Computed values

crystal	symmetry	case	functional	minimum Au–As interatomic distance in charge state +1 [angstrom]	off-center distance of the Au dopant, charge state +1 [angstrom]	minimum Au–As interatomic distance in charge state 0 [angstrom]	off-center distance of the Au dopant, charge state 0 [angstrom]	minimum Au–As interatomic distance in charge state -1 [angstrom]	off-center distance of the Au dopant, charge state -1 [angstrom]
CuAu-ordered GaAlAs2	P-4m2	Au on Al's site, an ordered alloy	DD-RSH-CAM	2.53	0.04	2.48	0.11	2.50	0.05